Computed values

Task: estimate the r2SCAN result for calcium diffusing by the vacancy mechanism in tetragonal Al3Nb [#139] (occupying the Al lattice site, associated with a missing Al atom).
Answer: μ(Ca) at the transition state 0 μ_B, relaxation volume ΔV_rel at the transition state 14.0 Å³, shortest Ca–Al separation in the transition-state geometry 2.79 angstrom and shortest Ca–Nb separation in the transition-state geometry 2.89 angstrom